Simulation summary

formula & space group & system & functional & remark & calculated band gap [eV] & expt. \\
\hline
Fe2Cu4Al5In3 & C2 & - & DFT-r2SCAN & - & 0.00 & - \\
ZnCd4Se5 & I-4 & - & GW (G0W0@PBE) & - & 1.50 & - \\
Ag2 Cd1 Sn1 Te4 & I-42m, no. 121 & +2% [001] uniaxial strain, lateral dimensions fixed & M11 & - & 4.48 & - \\
Ta2GaCl6 & C2/m & on the lattice of V2GaCl6 & rev-vdW-DF2 & doubtful: a missing or small moment may come from starting with too little spin, or none & 0.00 & - \\
RaMoF6 & R-3m & -1% biaxial strain in the (11-20) plane & r²SCANh & - & 1.77 & - \\
Ga3N2As & R3 & at 3 GPa & DFT-HSE06 & - & 0.59 & - \\
Ba6CdBiSb & P-6 & - & TASK & - & 0.00 & - \\
BaTiO3 & Pm-3m & at 12 GPa & DFT (LDA) & - & 1.88 & BaTiO3 (Pm-3m) at ambient pressure: band gap = 3.41 eV (thermal gap from high-temperature equilibrium conductivity (above 600 C), conductivity minimum vs PO2) \\
Co1 Ir1 Si2 W2 & R-3m, no. 166 & - & r²SCAN+rVV10 & - & 0.00 & - \\
Se4 Te1 Zr1 & C2/m, no. 12 & (100) biaxial strain, ε = +3% & DFT (LDA) & - & 0.41 & - \\
Ti4AuAsO2 & P-6m2 & - & LAK & - & 0.00 & - \\
Al4 Cd1 P4 Te1 & R3m, no. 160 & lattice fixed to that of CdAl4P4Se & DFT-PBEsol & doubtful: the gap is so narrow that the bands may be crossed or inverted & 0.02 & - \\